r2SCAN run on Ca2Y2MnFeZr2O12 [No. 9] finished: energy of formation = -3.21 eV per atom
r2SCAN run on MnRhGa [P3m1] finished: energy of formation = -0.53 eV per atom